Computed values

Formula, Symmetry, Method, Refractive index n (λ → ∞), Electronic part of the relative permittivity (εel), Optical constant n at 589 nm, Birefringence Δn at long wavelengths, 589 nm birefringence, Direct absorption onset at α = 1 μm⁻¹ [eV]
tetragonal HgCdSnSe4, I-4, r2SCAN+rVV10 shifted to the HSE06 gap, 2.82, 7.94, 3.12, 0.005, 0.062, 1.32
monoclinic Rb2BiCo3F12, C2/m, r2SCAN+U shifted to the HSE06 gap, 1.60, 2.57, 1.71, 0.121, 0.225, 2.17
C9H11N3S2, P-1, r2SCAN+rVV10 shifted to the HSE06 gap, 1.94, 3.76, 2.06, 0.667, 0.868, 3.25
trigonal Ra3As2S8, P-3m1, r2SCAN+rVV10 shifted to the HSE06 gap, 2.25, 5.04, 2.35, 0.039, 0.023, 2.76